NBrCl [P-1], (100) biaxial strain, ε = +0.8% / r2SCAN+D3(BJ) / lowest optical phonon at the zone centre (negative if imaginary) 28.07 cm⁻¹
AuNiIrBa [R3m] / hybrid DFT (HSE06) / volume 23.0 Å³/atom
KBiSe2 [R3m], at 3 GPa / DFT (r2SCAN) / lattice constant a 4.160 Å / lattice constant c 22.96 Å / density 5.880 g/cm³ / mean distance to the nearest neighbour 2.996 Å / shortest distance from Se to its first shell of neighbours 2.926 Å / longest distance from Se to its first shell of neighbours 3.247 Å
KTlSn2Br6 [R3] / vdW-DF-cx (remark: doubtful: it relaxed to a cell whose proportions differ from the given one's by over 8%) / bulk modulus 18 GPa